Formula	Symmetry	System	Functional	Remark	ω_max(Γ) [cm-1]
ordered CuIn0.5Ga0.5O2	P2/m	-	PBEsol	without LO-TO splitting	679
NbAlCoNi	Pmmm	on the lattice of NbRuCoNi	PBEsol	without LO-TO splitting	433
Ba2BiNbO6	Pmm2	-	SevenNet-0 (machine-learned potential)	without LO-TO splitting	728
ordered InSe0.5S0.5	-	free-standing 2D crystal, +2% in-plane biaxial strain	PBE	without LO-TO splitting	249
Be4MgSSe4	Imm2	-	PBEsol	without LO-TO splitting	593
AgBiO2	R-3m	-	SevenNet-0 (machine-learned potential)	without LO-TO splitting	464
Co7Fe2Mn	P3m1	-	PET-OMat-S (machine-learned potential)	without LO-TO splitting	268
BaPtSi3	I4mm	-1.5% [001] uniaxial strain	r2SCAN	without LO-TO splitting	355
LaSn3	Pm-3m	on the lattice of LaPb3	PBE	without LO-TO splitting	112
Ga2Th	P6/mmm	biaxially strained by -1.5% in the (0001) plane	PET-OMat-S (machine-learned potential)	without LO-TO splitting	273
ordered Cd0.5Zn0.5S0.5Se0.5	P3m1	-2.4% [0001] uniaxial strain	PET-OMat-S (machine-learned potential)	without LO-TO splitting	271
AgMgP	Pnma	biaxially strained by -1.5% in the (001) plane	PBE	without LO-TO splitting	301
Al5Nb	P6322	-	PET-OMAD-S (machine-learned potential)	without LO-TO splitting	360
InAlAsSb	P3m1	-	SevenNet-0 (machine-learned potential)	without LO-TO splitting	301
NZr	P63/mmc	biaxially strained by +1.6% in the (0001) plane	PET-OMAD-S (machine-learned potential)	without LO-TO splitting	631
Mg3Hg2ZnS6	P3m1	-	PET-OMAD-S (machine-learned potential)	without LO-TO splitting	386